First-principles data

Q: What does r²SCAN give for a neutral silicon-site vacancy (VSi) (next to 3 C) in orthorhombic C<sub>3</sub>GeSi<sub>4</sub> [Pmn2<sub>1</sub>, orthorhombic] (32-atom supercell)?
A: The maximum host-atom displacement Δr<sub>max</sub> is 1.925 Å.